calcium hafnium sulfide Ca2HfS4 in Cmmm, calculated at 300 K; r2SCAN; frequency below which heat is carried in 100 nm grains (50%) 89 cm-1; frequency below which heat is carried in 100 nm grains (90%) 193 cm-1
Ba2GeSe4 in Ama2, calculated at 600 K; r2SCAN+rVV10; frequency below which heat is carried in 100 nm grains (50%) 31 cm-1; frequency below which heat is carried in 100 nm grains (90%) 110 cm-1